Calculated properties

We ran OFR2 on Ti2HfNbC4 (P4mm) (on the lattice of Ti2TaNbC4) and found that its density of states N(E) averaged over approximately EF ± 0.2 eV is 0.238 states/eV per atom.
We ran r2SCAN+SOC on TiNiGa (P-62m) (-0.5% biaxial strain in the (10-10) plane) and found that its density of states N(E) averaged over approximately EF ± 0.2 eV is 0.580 states/eV per atom, its strain energy Es is 0.547 meV per atom and its avg. in-plane stress (+ = tension) is -1.411 GPa.
We ran r2SCAN meta-GGA on HfZrZn2 (P4/mmm) and found that its density of states N(E) averaged over approximately EF ± 0.2 eV is 0.247 states/eV per atom, its Fermi-surface average of vF is 3.474 10⁵ m/s and its directionally averaged resistivity–mean free path product is 45.33 10⁻¹⁶ Ω m².
When Zr4TiZn (P4/mmm) is calculated with r2SCAN meta-GGA, the density of states N(E) averaged over approximately EF ± 0.2 eV is 1.183 states/eV per atom, the intraband plasma frequency ωp (isotropic average) is 3.865 eV, the ωp (basal plane) is 4.248 eV, the unscreened plasma frequency along c is 2.951 eV, the directionally averaged resistivity–mean free path product is 11.42 10⁻¹⁶ Ω m² and the basal-plane resistivity scaling figure of merit (ρ0λ) is 9.062 10⁻¹⁶ Ω m².
When MgY2Ag (P4/mmm) is calculated with r2SCAN meta-GGA, the density of states N(E) averaged over approximately EF ± 0.2 eV is 0.910 states/eV per atom and the Fermi-surface average of vF is 3.063 10⁵ m/s.
We ran DFT (PBEsol) on AlPN2 (P-4m2) (on the lattice of AlBN2) and found that its density of states N(E) averaged over approximately EF ± 0.2 eV is 0.352 states/eV per atom and its Fermi-surface average of vF is 5.925 10⁵ m/s.
When IrPt (Pmma) (on the lattice of CoPt) is calculated with HSE06 hybrid DFT, the density of states N(E) averaged over approximately EF ± 0.2 eV is 0.996 states/eV per atom.
When V4C (I4_1/amd) is calculated with AM05, the density of states N(E) averaged over approximately EF ± 0.2 eV is 0.666 states/eV per atom.